DFT results

| formula | symmetry | case | functional | result |
|---|---|---|---|---|
| Sr2ScAgTe4 | No. 10 | - | PET-OMAD-S (machine-learned potential) | θ_D from elastic constants 204.1 K |
| rock-salt ScSe | Fm-3m | (110) surface, 9.5 Å film | r²SCAN | density of states within about 0.2 eV of the Fermi energy 0.720 states/eV per atom |
| Ca3Mg2Al | No. 123 | - | PET-MAD-S 1.6 (machine-learned potential) | C44 33.54 GPa; ν_H 0.245; aggregate compressional wave velocity V_P 5.332 km s⁻¹; shear sound speed (polycrystalline) 3.100 km s⁻¹; θ_D from elastic constants 331.1 K |
| Ca2SCl2 | No. 166 | - | PBEsol+D3(BJ) | average electron effective mass 0.84 mₑ |